First-principles data

| Compound | Symmetry | Theory | Cell volume per atom [A^3/atom] |
|---|---|---|---|
| Co2PtPdSi4 | Pm | LDA | 12.8 |